Relaxed structures from a DFT study of Mg on Ga's site next to a vacancy of Ga in GaP (F-43m)

They can include metastable forms and reference structures, such as a clean host or a free molecule. Learned potentials proposed many of the starting structures, and made any amorphous part.

A periodic cell (Ga126MgP128, charge -3, net moment 1 μB), relaxed in HSE06:
255
Lattice="-10.9302 10.9302 10.9302 10.9302 -10.9302 10.9302 10.9302 10.9302 -10.9302" pbc="T T T"
Ga 10.93 8.208 -8.203
Ga 8.216 10.959 -8.213
P 9.565 9.572 -6.834
P 6.837 12.301 -6.83
Ga 8.2 8.204 -5.469
Ga 13.659 8.196 -5.473
Ga 5.473 10.936 -5.473
Ga 8.202 13.648 -5.438
P 6.818 4.103 -4.088
P 9.562 6.831 -4.098
P 15.018 6.829 -4.118
P 6.833 9.564 -4.099
P 4.105 12.301 -4.103
P 9.568 12.28 -4.077
Ga 5.424 2.76 -2.707
Ga 8.185 5.471 -2.727
Ga 13.674 5.458 -2.735
Ga 5.448 8.201 -2.739
Ga 10.935 8.194 -2.731
Ga 8.198 10.92 -2.723
Ga 5.465 13.665 -2.731
Ga 2.736 16.4 -2.735
P 6.814 1.379 -1.365
P 12.289 1.363 -1.363
P 17.763 1.371 -1.365
P 4.049 4.13 -1.364
P 9.56 4.099 -1.367
P 15.022 4.079 -1.368
P 6.816 6.83 -1.364
P 12.304 6.829 -1.367
P 4.094 9.562 -1.365
P 9.565 9.554 -1.358
P 1.386 12.303 -1.368
P 6.832 12.296 -1.363
P 4.102 15.037 -1.363
P 1.366 17.766 -1.367
Ga 2.661 8.138 -0.086
Ga -0.006 0.04 0.005
Ga 5.426 0.039 0.012
Ga 10.924 0 0.004
Ga 16.404 0.01 -0.01
Ga 8.185 2.738 0.004
Ga 13.663 2.728 -0.005
Ga 2.594 2.871 0.045
Ga 5.425 5.471 0.005
Ga 10.933 5.465 -0.004
Ga 8.186 8.189 -0.002
Ga 5.455 10.921 -0.01
Ga 10.935 10.923 0.006
Ga 2.737 13.663 -0.005
P 4.039 1.426 1.35
P 1.175 4.29 1.335
P 1.362 -1.351 1.365
P 12.297 -1.364 1.368
P 17.771 -1.356 1.363
P 6.81 -1.345 1.366
P 9.558 1.371 1.368
P 15.039 1.374 1.364
P 6.817 4.103 1.365
P 12.302 4.104 1.365
P -1.071 6.536 1.39
P 4.061 6.835 1.362
P 9.562 6.828 1.363
P 1.361 9.529 1.362
P 6.821 9.554 1.363
P -1.363 12.276 1.365
P 4.091 12.287 1.364
P 9.565 12.292 1.368
P 1.361 15.024 1.365
P 6.829 15.029 1.368
P -1.363 17.763 1.363
Ga 5.464 -2.729 2.74
Ga 10.932 -2.731 2.742
Ga 16.409 -2.725 2.723
Ga 2.73 0.023 2.732
Ga 8.194 0.001 2.74
Ga 13.674 0.01 2.726
Ga 5.442 2.735 2.732
Ga 10.934 2.74 2.728
Ga 0.029 2.791 2.711
Ga 16.427 2.755 2.712
Ga 2.674 5.436 2.711
Ga -2.635 5.459 2.729
Ga 8.188 5.465 2.727
Ga 13.679 5.476 2.727
Ga 0.006 8.1 2.729
Ga 5.436 8.179 2.717
Ga 10.932 8.194 2.731
Ga 2.71 10.898 2.712
Ga 8.19 10.916 2.723
Ga -0.011 13.646 2.727
Ga 5.455 13.652 2.726
Ga -2.729 16.393 2.731
Ga 2.725 16.392 2.728
P 6.831 -4.095 4.102
P 12.296 -4.099 4.101
P 4.095 -1.357 4.097
P 9.56 -1.366 4.102
P 15.043 -1.361 4.083
P 1.359 1.376 4.099
P 6.822 1.37 4.097
P 12.301 1.375 4.089
P 4.089 4.106 4.099
P 9.563 4.107 4.092
P 15.041 4.103 4.093
P -4.074 6.821 4.082
P 6.823 6.831 4.096
P 12.301 6.834 4.102
P -1.356 9.539 4.082
P 4.094 9.558 4.1
P 9.564 9.559 4.095
P -4.095 12.299 4.112
P 1.363 12.285 4.093
P 6.826 12.283 4.083
P -1.369 15.024 4.102
P 4.09 15.024 4.089
P -4.094 17.761 4.095
P 1.358 17.763 4.092
P -1.365 4.06 4.154
P 1.405 6.83 4.154
Ga 10.923 -5.458 5.494
Ga 16.388 -5.455 5.468
Ga 8.218 -2.753 5.494
Ga 13.68 -2.724 5.454
Ga 0.007 0.005 5.465
Ga 5.478 -0.013 5.478
Ga 10.943 0.001 5.461
Ga 2.738 2.727 5.465
Ga 8.2 2.736 5.457
Ga 13.674 2.739 5.457
Ga -5.446 5.474 5.452
Ga 0.007 5.458 5.471
Ga 5.46 5.458 5.465
Ga 10.932 5.468 5.464
Ga -2.731 8.196 5.453
Ga 2.748 8.194 5.492
Ga 8.192 8.195 5.461
Ga -5.476 10.941 5.474
Ga -0.009 10.911 5.452
Ga 5.459 10.923 5.458
Ga 10.92 10.937 5.468
Ga 8.189 13.646 5.454
Ga -2.744 13.668 5.478
Ga 2.726 13.652 5.457
Ga -0.003 16.393 5.464
Ga 5.464 16.383 5.461
P 15.025 -4.1 6.824
P 1.37 -1.367 6.834
P 6.84 -1.375 6.84
P 12.317 -1.362 6.799
P 4.104 1.361 6.837
P 9.566 1.377 6.812
P -4.101 4.1 6.841
P 1.374 4.091 6.846
P 6.832 4.095 6.834
P 12.301 4.101 6.829
P -6.826 6.834 6.829
P -1.367 6.832 6.838
P 9.564 6.834 6.833
P -4.1 9.566 6.83
P 1.365 9.566 6.841
P 6.831 9.563 6.831
P -1.369 12.291 6.829
P 4.094 12.291 6.827
P 1.364 15.025 6.829
P 6.827 15.009 6.799
P 12.285 -6.82 6.856
P 9.569 -4.104 6.86
P 4.115 6.827 6.853
Ga 10.834 -8.12 8.248
Ga 8.23 -5.562 8.227
Ga 13.585 -5.369 8.248
Ga 5.486 -2.779 8.202
Ga 11.027 -2.765 8.227
Ga 2.751 -0.014 8.21
Ga 8.244 -0.021 8.202
Ga 13.667 -0.009 8.186
Ga 0.007 2.726 8.207
Ga 5.479 2.714 8.21
Ga 10.938 2.721 8.195
Ga -2.733 5.47 8.201
Ga 2.739 5.458 8.207
Ga 8.201 5.46 8.199
Ga -5.472 8.212 8.201
Ga -0.005 8.198 8.201
Ga 5.476 8.197 8.208
Ga 10.925 8.21 8.203
Ga -2.747 10.938 8.201
Ga 2.73 10.93 8.199
Ga 8.194 10.947 8.191
Ga -8.225 10.972 8.223
Ga -0.005 13.659 8.195
Ga 5.475 13.658 8.186
P 6.808 -4.182 9.5
P 9.647 -1.343 9.5
P 12.265 -9.515 9.566
P 4.121 -1.38 9.565
P 6.845 1.344 9.565
P 1.375 1.357 9.571
P -1.365 4.099 9.569
P 4.108 4.09 9.571
P 9.566 4.091 9.563
P -4.103 6.84 9.568
P 1.366 6.83 9.569
P 6.841 6.83 9.572
P -6.844 9.581 9.565
P -1.375 9.568 9.568
P 4.099 9.563 9.568
P 9.565 9.579 9.566
P 9.658 -6.71 9.659
P 12.175 -4.193 9.659
Ga 8.257 -8.126 10.845
Ga 5.49 -5.48 10.91
Mg 8.376 -2.911 10.934
Ga 2.754 -2.739 10.933
Ga 10.945 -0.025 10.91
Ga -2.733 2.731 10.933
Ga 2.741 2.724 10.941
Ga 8.204 2.711 10.933
Ga -5.465 5.471 10.934
Ga -0.003 5.468 10.937
Ga 5.472 5.46 10.936
Ga 10.931 5.462 10.926
Ga -8.204 8.21 10.934
Ga -2.745 8.211 10.938
Ga 2.734 8.198 10.933
Ga 8.207 8.209 10.929
Ga 5.506 -0.041 10.961
P 9.561 -9.527 12.293
P 6.867 -6.826 12.292
P 4.119 -4.102 12.295
P 1.375 -1.372 12.299
P 6.863 -1.398 12.311
P 4.11 1.355 12.295
P 1.368 4.098 12.299
P 6.837 4.09 12.299
P -6.836 6.837 12.298
P -1.373 6.838 12.3
P 4.103 6.831 12.298
Ga 5.487 -2.714 13.663
Ga 2.739 0.001 13.671
Ga 8.179 -0.022 13.663
Ga -0.003 2.734 13.671
Ga 5.464 2.726 13.671
Ga -2.734 5.463 13.672
Ga 2.732 5.468 13.671
P 4.096 -1.37 15.042
P 1.368 1.368 15.033
P -1.366 4.099 15.032
P 4.097 4.097 15.033
Ga 2.727 -2.721 16.408
Ga 2.707 2.758 16.42
P 1.362 -1.353 17.773
P -1.366 1.371 17.754
P 4.087 1.378 17.77

A periodic cell (Ga126MgP128, charge -4), relaxed in HSE06:
255
Lattice="-10.9302 10.9302 10.9302 10.9302 -10.9302 10.9302 10.9302 10.9302 -10.9302" pbc="T T T"
Ga 10.929 10.928 -10.929
Ga 10.926 8.202 -8.176
Ga 8.208 10.922 -8.179
P 12.288 6.832 -6.814
P 9.563 9.562 -6.812
P 6.835 12.29 -6.82
Ga 5.459 5.456 -5.455
Ga 16.378 5.473 -5.453
Ga 5.47 16.387 -5.457
Ga 10.882 5.475 -5.444
Ga 8.187 8.174 -5.434
Ga 5.496 10.902 -5.426
P 12.287 4.111 -4.091
P 17.758 4.099 -4.097
P 4.108 6.837 -4.093
P 9.503 6.781 -4.117
P 15.011 6.832 -4.091
P 6.852 9.562 -4.062
P 4.108 12.291 -4.089
P 9.56 12.289 -4.095
P 6.831 15.023 -4.094
Ga 16.396 2.727 -2.726
Ga 10.907 2.768 -2.71
Ga 2.75 5.461 -2.738
Ga 8.109 5.518 -2.696
Ga 13.641 5.475 -2.685
Ga 5.55 8.122 -2.666
Ga 2.767 10.907 -2.708
Ga 5.472 13.652 -2.704
Ga 2.729 16.395 -2.729
Mg 10.799 8.29 -2.602
Ga 8.282 10.875 -2.625
P 6.831 1.376 -1.366
P 12.292 1.375 -1.365
P 4.104 4.103 -1.36
P 9.558 4.136 -1.361
P 15.04 4.082 -1.362
P 1.379 6.834 -1.367
P 4.138 9.557 -1.36
P 1.375 12.291 -1.365
P 6.816 12.294 -1.363
P 4.089 15.035 -1.363
P 12.314 6.781 -1.306
P 6.961 6.94 -1.258
P 9.31 9.516 -1.113
Ga 5.541 5.539 -0.085
Ga 10.822 10.874 -0.085
Ga 5.468 0.011 -0.006
Ga 10.928 0.012 0.005
Ga 16.4 -0.005 0.005
Ga 2.74 2.742 -0.013
Ga 13.66 2.736 0.016
Ga 8.203 2.774 -0.006
Ga 0.01 5.471 -0.009
Ga 16.384 5.463 0.009
Ga 2.775 8.199 -0.001
Ga 13.631 8.174 0.01
Ga 0.01 10.923 0
Ga 8.192 13.628 0.005
Ga 2.741 13.655 0.015
Ga -0.003 16.396 0.007
Ga 5.462 16.389 0.008
Ga 10.893 5.519 0.088
Ga 5.548 10.861 0.075
P 9.455 6.94 1.235
P 6.95 9.43 1.247
P 12.259 9.562 1.345
P 1.365 -1.365 1.372
P 6.835 -1.363 1.362
P 12.296 -1.365 1.368
P 17.764 -1.369 1.372
P -1.366 1.366 1.37
P 4.104 1.376 1.363
P 9.563 1.376 1.366
P 15.035 1.358 1.371
P 1.374 4.11 1.359
P 6.84 4.133 1.357
P 12.296 4.079 1.382
P -1.364 6.834 1.363
P 4.135 6.84 1.36
P 1.378 9.563 1.364
P 4.107 12.288 1.36
P 9.56 12.293 1.381
P 1.364 15.03 1.369
P 6.828 15.025 1.369
P -1.368 17.762 1.374
P 4.095 17.762 1.371
Ga 10.863 8.123 2.647
Ga 8.122 10.861 2.648
Ga 5.468 -2.726 2.729
Ga 2.74 0.012 2.732
Ga 8.203 0.011 2.729
Ga 13.67 -0.007 2.745
Ga 0.01 2.747 2.723
Ga 10.937 2.734 2.749
Ga 16.402 2.723 2.745
Ga 5.49 2.765 2.707
Ga -2.728 5.466 2.733
Ga 2.765 5.491 2.706
Ga 8.282 5.539 2.656
Ga 13.652 5.456 2.738
Ga 0.011 8.203 2.729
Ga 5.526 8.291 2.671
Ga 2.746 10.937 2.738
Ga -0.007 13.657 2.731
Ga 5.458 13.65 2.739
Ga -2.742 16.394 2.743
Ga 2.719 16.403 2.749
P 6.826 -4.098 4.102
P 12.294 -4.099 4.099
P 4.109 -1.365 4.088
P 9.563 -1.366 4.101
P 15.036 -1.368 4.109
P 1.369 1.386 4.083
P 6.834 1.376 4.093
P 12.3 1.355 4.111
P -1.366 4.102 4.097
P 4.109 4.11 4.088
P 9.557 4.103 4.093
P 15.033 4.093 4.106
P -4.093 6.831 4.106
P 1.374 6.833 4.094
P 6.837 6.84 4.062
P 12.29 6.837 4.088
P -1.365 9.565 4.098
P 4.093 9.559 4.104
P 9.557 9.557 4.059
P 1.364 12.299 4.101
P 6.837 12.288 4.09
P -1.371 15.012 4.087
P 4.093 15.031 4.104
Ga 5.491 5.491 5.432
Ga 10.935 5.461 5.446
Ga 8.198 8.199 5.422
Ga 10.905 10.907 5.43
Ga 10.926 -5.466 5.467
Ga 2.719 -2.699 5.478
Ga 8.193 -2.731 5.467
Ga 13.674 -2.746 5.475
Ga 0.027 0.011 5.476
Ga 5.465 0.012 5.457
Ga 10.938 -0.009 5.477
Ga -2.716 2.721 5.479
Ga 2.745 2.744 5.452
Ga 8.21 2.742 5.457
Ga 13.674 2.72 5.478
Ga 0.009 5.467 5.459
Ga -2.729 8.198 5.469
Ga 2.733 8.21 5.464
Ga 13.653 8.184 5.453
Ga -0.005 10.941 5.47
Ga 5.459 10.936 5.451
Ga -2.749 13.666 5.467
Ga 2.717 13.677 5.48
Ga 8.182 13.655 5.456
P 9.562 -4.096 6.836
P 6.825 -1.365 6.832
P 12.307 -1.37 6.84
P 1.386 -1.334 6.81
P 4.114 1.386 6.828
P 9.564 1.363 6.835
P 1.369 4.101 6.827
P 6.838 4.11 6.823
P 12.297 4.097 6.832
P -6.832 6.831 6.833
P -1.364 6.829 6.833
P 4.103 6.833 6.823
P 9.564 6.834 6.818
P -4.101 9.565 6.831
P 1.359 9.567 6.837
P 6.833 9.563 6.819
P 12.287 9.56 6.82
P -1.368 12.305 6.835
P 4.096 12.299 6.833
P 9.562 12.291 6.822
P -4.115 15.009 6.831
Ga 8.19 -5.465 8.2
Ga 5.443 -2.728 8.201
Ga 10.941 -2.737 8.202
Ga 2.721 0.011 8.17
Ga 8.196 -0.002 8.198
Ga 0.005 2.712 8.192
Ga 5.474 2.747 8.187
Ga 10.939 2.726 8.201
Ga -2.728 5.452 8.202
Ga 2.738 5.467 8.188
Ga 8.206 5.471 8.186
Ga -5.466 8.195 8.199
Ga -0.004 8.201 8.201
Ga 5.468 8.203 8.186
Ga 10.925 8.194 8.187
Ga -2.738 10.943 8.199
Ga 2.726 10.941 8.202
Ga 8.197 10.923 8.187
Ga -5.482 13.664 8.19
P 9.564 -6.832 9.562
P 6.823 -4.099 9.565
P 4.078 -1.368 9.564
P 9.565 -1.37 9.564
P 1.362 1.358 9.567
P 6.827 1.366 9.562
P -1.368 4.087 9.565
P 4.1 4.102 9.563
P 9.565 4.098 9.563
P -4.099 6.828 9.566
P 1.363 6.829 9.561
P 6.833 6.834 9.56
P 12.291 6.835 9.565
P -6.834 9.565 9.564
P -1.369 9.569 9.566
P 4.099 9.565 9.562
P 9.563 9.561 9.562
P 6.838 12.288 9.564
Ga 8.199 -8.201 10.932
Ga 8.193 -2.735 10.929
Ga 5.445 -0.008 10.919
Ga 2.718 2.721 10.913
Ga 8.195 2.73 10.928
Ga -0.005 5.452 10.925
Ga 5.464 5.466 10.925
Ga -8.201 8.2 10.935
Ga -2.732 8.198 10.929
Ga 2.728 8.198 10.926
Ga 8.198 8.196 10.934
P 6.833 -6.834 12.3
P 4.106 -4.1 12.315
P 6.825 -1.369 12.293
P 4.086 1.36 12.292
P 9.564 1.358 12.289
P 1.36 4.093 12.296
P 6.827 4.096 12.294
P -1.369 6.828 12.296
P 4.091 6.831 12.29
Ga 2.693 -0.028 13.631
Ga 5.463 -2.74 13.67
Ga 8.192 -0.005 13.657
Ga -0.029 2.722 13.655
Ga 5.451 2.723 13.656
Ga -2.742 5.459 13.665
Ga 2.724 5.456 13.657
Ga -0.002 8.195 13.663
Ga 5.457 8.19 13.664
P 4.088 -1.368 15.022
P 1.356 1.36 15.02
P 6.826 1.358 15.022
P -1.371 4.105 15.038
P 4.091 4.093 15.025
P 6.812 6.83 15.022
Ga 5.452 -0.007 16.387
Ga 2.719 2.72 16.384
P 4.086 1.355 17.758
P 1.365 4.097 17.76
Ga 2.719 -0.009 19.119
Ga -0.004 2.726 19.119
P 1.362 1.363 20.493

A periodic cell (Ga126MgP128, charge -2), relaxed in DD-r2SCAN (10.7% exact exchange):
255
Lattice="-10.8878 10.8878 10.8878 10.8878 -10.8878 10.8878 10.8878 10.8878 -10.8878" pbc="T T T"
P 9.517 9.532 -6.834
Ga 8.177 8.173 -5.464
Ga 13.596 8.167 -5.466
Ga 10.874 10.89 -5.47
Ga 5.446 10.891 -5.447
P 6.803 4.089 -4.089
P 4.094 6.82 -4.09
P 9.527 6.802 -4.091
P 6.814 9.53 -4.09
P 12.233 9.527 -4.098
P 4.087 12.239 -4.076
Ga 5.428 2.73 -2.729
Ga 10.9 2.721 -2.721
Ga 8.166 5.446 -2.726
Ga 13.608 5.459 -2.717
Ga 5.454 8.173 -2.726
Ga 10.875 8.173 -2.727
Ga 2.727 10.882 -2.715
Ga 8.161 10.902 -2.727
Ga 5.43 13.625 -2.719
Ga 16.403 2.722 -2.612
P 6.794 1.369 -1.364
P 4.082 4.101 -1.36
P 9.528 4.084 -1.363
P 14.963 4.118 -1.355
P 1.366 6.812 -1.351
P 6.808 6.809 -1.359
P 12.234 6.818 -1.362
P 4.092 9.526 -1.352
P 9.513 9.533 -1.361
P 6.797 12.261 -1.358
P 4.058 14.99 -1.361
P 1.373 12.239 -1.346
Ga 16.382 0.104 -0.045
Ga 2.682 2.712 -0.049
Ga 8.159 2.727 -0.002
Ga 13.622 2.739 0
Ga 18.955 2.717 -0.028
Ga 5.442 5.452 0.003
Ga 10.881 5.45 0.003
Ga 2.732 8.164 0.015
Ga 8.161 8.17 0.008
Ga 13.591 8.179 0.006
Ga 0.03 10.878 0.031
Ga 5.451 10.891 0.012
Ga 10.87 10.887 0.011
Ga 2.725 13.613 0.016
Ga 5.436 16.326 0.01
Ga 2.669 19.073 0.005
P 9.523 1.347 1.341
P 4.049 1.363 1.338
P 4.063 17.693 1.342
P 1.254 20.435 1.255
P 14.964 1.375 1.365
P 20.322 1.412 1.357
P 1.349 4.08 1.35
P 6.799 4.088 1.369
P 12.243 4.087 1.358
P -1.352 6.812 1.367
P 4.095 6.816 1.387
P 9.522 6.809 1.37
P 1.413 9.533 1.414
P 6.81 9.533 1.378
P 12.234 9.533 1.372
P -1.347 12.239 1.373
P 4.102 12.254 1.386
P 9.522 12.25 1.38
P 1.354 14.984 1.354
P 6.804 14.966 1.377
Ga 2.638 -0.024 2.639
Ga 8.157 -0.009 2.706
Ga 13.617 0.011 2.713
Ga 19.035 0.022 2.692
Ga -0.05 2.712 2.683
Ga 5.419 2.71 2.704
Ga 10.889 2.699 2.697
Ga 16.329 2.742 2.713
Ga 2.711 5.434 2.712
Ga 8.165 5.448 2.737
Ga 13.607 5.449 2.72
Ga 0.014 8.164 2.733
Ga 10.874 8.173 2.745
Ga -2.716 10.882 2.728
Ga 0.015 13.613 2.726
Ga 2.724 16.332 2.724
Ga 0.004 19.073 2.67
Ga 5.462 8.176 2.761
Ga 2.8 10.888 2.801
Ga 8.18 10.873 2.76
Ga 5.468 13.594 2.769
P 4.04 -1.351 4.041
P 6.793 -4.073 4.075
P 12.255 -4.057 4.067
P 9.524 -1.359 4.073
P 14.981 -1.355 4.067
P 6.788 1.347 4.064
P 1.337 1.363 4.05
P 12.247 1.356 4.081
P 17.674 1.365 4.083
P 9.521 4.038 4.053
P -1.361 4.101 4.083
P 4.078 4.081 4.079
P 14.965 4.089 4.087
P -4.09 6.82 4.095
P 1.386 6.816 4.096
P 6.821 6.819 4.123
P 12.246 6.795 4.082
P -1.353 9.526 4.093
P 9.541 9.529 4.126
P -4.077 12.239 4.088
P 1.385 12.254 4.103
P 6.875 12.264 4.141
P -1.362 14.99 4.059
P 4.093 14.974 4.094
P 1.341 17.693 4.064
P 4.22 9.557 4.221
Ga 10.898 -5.413 5.427
Ga 16.337 -5.432 5.43
Ga 8.163 -2.722 5.44
Ga 13.623 -2.71 5.431
Ga 5.417 -0.014 5.418
Ga 10.889 -0.006 5.439
Ga -2.73 2.73 5.429
Ga 2.704 2.71 5.42
Ga 8.157 2.693 5.429
Ga 13.623 2.707 5.443
Ga 5.444 5.435 5.445
Ga 10.921 5.357 5.396
Ga 0.003 5.452 5.443
Ga -5.448 10.891 5.447
Ga -2.72 13.625 5.431
Ga 0.009 16.326 5.437
Ga 5.464 -5.449 5.465
Ga 16.317 5.455 5.451
Ga 8.229 8.127 5.514
Ga -2.727 8.173 5.455
Ga 2.76 8.176 5.463
Ga 13.574 8.182 5.462
Ga 0.011 10.891 5.452
Ga 2.768 13.594 5.468
Ga 5.652 10.943 5.653
P 9.553 6.652 6.743
P 6.814 -6.807 6.815
P 12.253 -6.758 6.782
P 4.074 -4.073 6.794
P 9.525 -4.071 6.805
P 6.794 -1.358 6.795
P 12.255 -1.36 6.804
P 4.063 1.347 6.789
P 9.526 1.348 6.804
P -1.365 1.369 6.795
P 6.79 4.043 6.791
P -4.09 4.089 6.804
P 1.368 4.088 6.8
P 12.265 4.05 6.808
P -1.36 6.809 6.809
P 4.122 6.819 6.822
P 14.952 6.815 6.809
P -4.091 9.53 6.815
P 1.377 9.533 6.811
P 12.2 9.538 6.798
P -1.359 12.261 6.798
P 1.376 14.966 6.805
P 9.448 12.189 6.893
P 4.14 12.264 6.876
P 7.219 9.442 7.22
Ga 10.728 8.164 8.071
Ga 8.173 -5.452 8.174
Ga 13.612 -5.43 8.156
Ga 5.439 -2.722 8.164
Ga 10.893 -2.723 8.168
Ga 2.705 -0.009 8.158
Ga 8.168 -0.012 8.169
Ga -0.003 2.727 8.16
Ga 5.428 2.694 8.158
Ga 10.893 2.702 8.17
Ga -2.727 5.446 8.167
Ga 2.736 5.448 8.166
Ga 8.156 5.383 8.157
Ga 13.564 5.479 8.168
Ga 5.513 8.127 8.23
Ga -5.465 8.173 8.178
Ga 0.007 8.17 8.162
Ga -2.728 10.902 8.162
Ga 2.759 10.873 8.181
P 8.919 9.497 8.92
P 6.892 12.189 9.448
P 9.519 -6.82 9.52
P 6.804 -4.071 9.526
P 4.072 -1.359 9.525
P 9.542 -1.359 9.543
P 1.34 1.347 9.524
P 6.803 1.348 9.526
P 4.052 4.038 9.522
P -1.364 4.084 9.529
P 9.53 4.054 9.531
P -4.092 6.802 9.528
P 1.369 6.809 9.523
P 12.168 6.863 9.495
P -6.835 9.532 9.518
P -1.362 9.533 9.514
P 4.125 9.529 9.542
P 1.379 12.25 9.523
P 6.742 6.652 9.554
Mg 10.559 10.88 10.56
Ga 8.07 8.164 10.729
Ga 10.868 -5.461 10.869
Ga 5.426 -5.413 10.899
Ga 8.167 -2.723 10.894
Ga 5.438 -0.006 10.89
Ga -2.722 2.721 10.901
Ga 2.696 2.699 10.889
Ga 8.169 2.702 10.894
Ga 5.395 5.357 10.922
Ga 0.002 5.451 10.882
Ga 10.871 5.463 10.872
Ga -2.728 8.173 10.876
Ga 2.745 8.173 10.875
Ga -5.471 10.89 10.875
Ga 0.01 10.887 10.87
P 4.08 1.356 12.248
P 1.357 4.087 12.244
P -1.363 6.818 12.235
P 4.082 6.795 12.247
P 9.494 6.863 12.169
P -4.099 9.527 12.234
P 1.371 9.533 12.235
P 6.797 9.538 12.2
P 6.781 -6.758 12.254
P 4.066 -4.057 12.256
P 6.803 -1.36 12.256
P 6.807 4.05 12.265
Ga 8.155 -5.43 13.613
Ga 5.43 -2.71 13.624
Ga 2.712 0.011 13.618
Ga -0.001 2.739 13.623
Ga 5.442 2.707 13.624
Ga 2.719 5.449 13.608
Ga -2.718 5.459 13.609
Ga 8.167 5.479 13.565
Ga -5.467 8.167 13.597
Ga 0.005 8.179 13.592
Ga 5.461 8.182 13.575
P 4.066 -1.355 14.982
P 1.364 1.375 14.965
P -1.356 4.118 14.964
P 4.087 4.089 14.966
P 6.808 6.815 14.953
Ga 2.712 2.742 16.33
Ga -0.046 0.104 16.383
Ga -2.613 2.722 16.403
P 4.082 1.365 17.675
Ga 2.691 0.022 19.035
Ga -0.029 2.717 18.956
P 1.356 1.412 20.322
